Formula  Space group  Functional  Enthalpy of formation [eV/atom]
cubic Cu6PtPd  Fm-3m  r²SCAN  -0.14